{"compound": "CuSbF₆", "space_group": "R-3", "method": "r2SCAN meta-GGA", "volume [Å³ per atom]": 14.9}
{"compound": "MgPb₂Se₃", "space_group": "P-3m1", "method": "DFT (PBEsol)", "remark": "without LO-TO splitting", "highest optical phonon frequency at Γ [cm-1]": 226}
{"compound": "TaMoPt₂", "space_group": "Pmmm", "method": "MACE-MPA-0 (machine-learned potential)", "lowest Γ-point phonon frequency excluding acoustic modes (imaginary reported as negative) [cm-1]": 86.23}
{"compound": "Cu₂SiS₂Te", "space_group": "Imm2", "method": "DFT-LDA", "reciprocal of the direction-averaged inverse hole effective mass [m0]": 0.285}
{"compound": "MgCdO2", "space_group": "R3m", "method": "DFT (PBEsol)", "ΔH_f [eV per atom]": -1.79}
{"compound": "Sc₂AlN₃", "space_group": "Pmmm", "method": "DFT-LDA", "calculated VBM–CBM gap [eV]": 0.27}
{"compound": "Ag4TeSe5", "space_group": "I4/m", "method": "WC", "remark": "doubtful: it includes the strain energy of another functional's geometry", "ΔH_f [eV per atom]": -0.06}
{"compound": "Si₃GeO₈", "space_group": "P-4", "method": "HSE06 hybrid DFT", "calculated VBM–CBM gap [eV]": 7.19}
{"compound": "LaSeCl", "space_group": "F-43m", "method": "GW (G0W0@PBE)", "remark": "doubtful: the result may have an error that comes from the set-up or the analysis", "median energy of optical transitions [eV]": 8.329}
{"compound": "ZnInGaTe₄", "space_group": "I-4", "method": "PET-OMAD-S (machine-learned potential)", "polycrystalline shear modulus in the Voigt-Reuss-Hill approximation [GPa]": 18.42, "Young's modulus E in the Hill approximation [GPa]": 46.11, "elastic modulus C11 [GPa]": 46.70, "elastic modulus C12 [GPa]": 24.04, "elastic modulus C13 [GPa]": 22.77, "elastic modulus C33 [GPa]": 46.07}
{"compound": "Mg₃AuN", "space_group": "Pm-3m", "method": "DFT (PBEsol)", "lowest Γ-point phonon frequency excluding acoustic modes (imaginary reported as negative) [cm-1]": 118.9, "λ": 0.289, "electron MFP at room temperature [nm]": 14.31}
{"compound": "pseudocubic Si₃P₄", "space_group": "P-43m", "method": "MACE-MPA-0 (machine-learned potential)", "longitudinal acoustic velocity (polycrystalline average) [km/s]": 6.853, "transverse acoustic velocity v_T in polycrystalline form [km/s]": 3.764, "Debye temperature from elastic constants [K]": 468.8}
{"compound": "Ag₂Ga₂SeTe₃", "space_group": "C2", "method": "HSE06 hybrid DFT", "ω_max(Γ) of the simulation cell [cm-1]": 223.3}
{"compound": "InAl₃N₃As", "space_group": "P3m1", "method": "HSE06 hybrid DFT", "density of states N(E) averaged over approximately E_F ± 0.2 eV [states/eV per atom]": 0.058}
{"compound": "GeSi₂", "space_group": "Imma", "system": "at 6 gigapascals", "method": "PET-OMat-S (machine-learned potential)", "κ_l,avg (300 K) [W/(m K)]": 48.10, "isotopically pure lattice thermal conductivity κ_pure at room temperature, averaged over x, y and z [W/(m K)]": 53.49}
{"compound": "Sr4P2BrI", "space_group": "R-3m", "method": "r2SCAN+SOC", "volume [Å³ per atom]": 33.4}